compound	space group	theory	energy of mixing from Ni5Si and Ni5Ge in the C2/m structure [meV/atom]	Poisson's ratio (Hill average)	longitudinal speed of sound in a polycrystal [km/s]	transverse speed of sound in a polycrystal [km/s]	elastic Debye temperature [K]
triclinic Ni10SiGe	No. 2	PBEsol	1.090	0.344	6.112	2.981	454.6